Compound & Case & Method & Remark & Result \\
\hline
clean Si(111)-2×2 with adatoms & reaction Ga(CH3)3(g) → Ga(CH3)2* + CH3* (dissociative adsorption; Ga(CH3)2 goes to the Si rest atom and CH3 to the Si adatom) at an adatom and the nearest rest atom (bare Si and bare Si), slab area 1.54 nm² per cell & r2SCAN+rVV10 & - & change in the cell's outward dipole (at the transition state, from the surface before the step) 0.06 e Å; Hirshfeld charge of the reacting Ga atom (at the transition state) 0.29 e; Hirshfeld charge of the reacting C atom (at the transition state) -0.20 e; change in the cell's outward dipole (with the products adsorbed, from the surface before the step) 0.41 e Å \\
SiO$_{2}$ (amorphous, free surface OH: 1.4 nm⁻²) & etch step (*O)3Si(OH) + HF(g) → (*O)2SiF(OH) + *OH (HF breaking the Si-O back bond, with a neighbouring group of the surface as the proton's relay), reacting Si initially has O nearest neighbors at 1.62, 1.63, 1.65 and 1.66 Å and loses its bond to the one at 1.63 Å, 1.45 nm² cell & r2SCAN+rVV10 & one patch of a glass that a learned potential made; one site of one small amorphous model; other bonds change too; the surface is metastable, as it has a lower form & change in the cell's outward dipole (with the products adsorbed, from the surface before the step) -0.35 e Å \\
Si$_{0.5}$Ge$_{0.5}$(100) fully covered by OH–Si–Ge–H dimers, with the adsorbates on alternating sides of the row & etch step (*Ge)(*GeH)(*Si)Si(OH) + HF(g) + HF(g) → (*Ge)(*GeH)SiF(OH) + *SiH + HF(g) (HF breaking the Si-Si back bond, with a second HF as the proton's relay), attack on the 2.36 Å bond of Si, initial distances to O, Si, Ge and Ge of 1.66, 2.36, 2.40 and 2.47 Å respectively, 1.22 nm² slab cell & r2SCAN+rVV10 & one random arrangement of the alloy & change in the cell's outward dipole (after the step, with any gaseous product gone, from the surface before the step) -0.15 e Å \\
H-terminated Ge(100)-(2×1) (one H per dimer atom) & etch step (*Ge)2GeF2 + HF(g) + H2O(g) → (*Ge)GeF3 + *GeH + H2O(g) (HF breaking the Ge-Ge back bond, with H2O as the proton's relay; once the site has reacted with 1 HF), supercell cross-section 1.28 nm² & r2SCAN+rVV10 & - & change in the cell's outward dipole (at the transition state, from the surface before the step) 0.35 e Å; Hirshfeld charge of the reacting F atom (at the transition state) -0.23 e; Hirshfeld charge of the reacting O atom (at the transition state) -0.10 e; change in the cell's outward dipole (after the step, with any gaseous product gone, from the surface before the step) -0.13 e Å \\
non-crystalline Si$_{3}$N$_{4}$ with surface concentrations [NH$_{2}$] = 4.3 nm⁻² and [NH] = 4.3 nm⁻² & etch step (*N)2SiF2 + HCl(g) → (*N)SiClF2 + *NH (HCl breaking the Si-N back bond; once the site has reacted with 1 HF), cleavage of the 1.73 Å bond of the Si initially coordinated by F at 1.59 and 1.61 Å and N at 1.73 and 1.75 Å, cell area 1.16 nm² & r2SCAN+rVV10 & its edge-sharing tetrahedra may be unusually reactive; one patch of a glass that a learned potential made; one site of one small amorphous model; the surface is metastable, as it has a lower form & change in the cell's outward dipole (with the products adsorbed, from the surface before the step) -0.05 e Å \\